{"formula": "tetragonal GeTe₂", "sg": "I4̄2d", "case": "(001)-oriented surface", "xc": "r²SCAN+rVV10", "surface energy [J/m2]": 0.38}